Task: estimate the PBEsol result for In2O3 in C2/m, monoclinic (+3% equibiaxial strain in (001), other strain components zero) (remark: doubtful).
Answer: direction-averaged hole mass mh (harmonic mean) 2.344 mₑ

Task: estimate the r2SCAN result for Sr2LaRuO6 in P4/mmm, tetragonal.
Answer: net magnetic moment μ 0.29 Bohr magnetons per atom

Task: estimate the HSE06 result for In7P5As2 in I-4m2, tetragonal ((100)-plane biaxial strain: +1.5%).
Answer: theoretical minimum direct band gap 0.842 eV

Task: estimate the LAK result for Ti6Al2O in P-3m1, trigonal (pressurized to 3 GPa).
Answer: volume 15.1 Å^3/atom

Task: estimate the TASK result for LiOsP2O6 in R3m, rhombohedral.
Answer: largest atomic spin magnetic moment 2.198 μB

Task: estimate the PBEsol result for Ti3SnO8 in P2 (+0.75% uniaxial strain along [100]).
Answer: volume 10.6 Å^3/atom

Q: What does r2SCAN give for ordered Sr0.5Ca0.5MgAg2 in Pmm2, orthorhombic ((010)-plane biaxial strain: +1.2%)?
A: The longest Ca–neighbour distance in the first coordination sphere is 3.960 angstrom and the strain along the (010) plane normal is -1.030 %.

Task: estimate the PBEsol result for YAgAl in P-62m (remark: without LO-TO splitting).
Answer: top zone-centre optical mode 262 cm^-1

Task: estimate the LDA result for GeH4 in C2/c, monoclinic (remark: doubtful: it relaxed to a cell whose proportions differ from the given one's by over 8%).
Answer: volume 9.8 Å^3/atom

Q: What does r2SCAN give for V5CdC2 in Immm, orthorhombic?
A: The theoretical Eg is 0.00 eV.

Task: estimate the WC result for CaCoAgSi2 in I-4m2, tetragonal (remark: doubtful: it includes the strain energy of another functional's geometry).
Answer: E_f -0.35 eV/atom

Q: What does LDA give for HfTiMoCo in P4mm (remark: doubtful: it includes the strain energy of another functional's geometry)?
A: The E_f is -0.25 eV/atom.